DFT results

crystal & symmetry & functional & result \\
\hline
triclinic CrVO3 & P1 & r2SCAN+U & valence-band hole effective mass at an angle of 10° to the reciprocal axis a* 7.2 m_e; hole mass along an axis tilted 10° from [01−1] 23 m_e \\
tetragonal BiCrSnO6 & P42nm & r2SCAN+U & magnitude of the Cr quadrupole coupling constant 4.55 MHz; Cr NQR frequency ν_NQR (highest line) 2.34 MHz; V_zz(Sn) -6.09 ×10²¹ V/m²; electric field gradient asymmetry η at the tin nucleus 0.93 \\
orthorhombic Y2ScCu4Ge2Si2 & Immm & r²SCAN & calculated VBM–CBM gap 0.00 eV \\
monoclinic KNF5 & C2/m & r2SCAN+rVV10 & hole DOS mass m_dh 9.8 m_e; VB effective density of states at 300 K 7.7e+20 per cm³; energy separation to the next valence band of the same spin 0.01 eV; energy offset to the valence-band maximum of the other spin channel 0.13 eV \\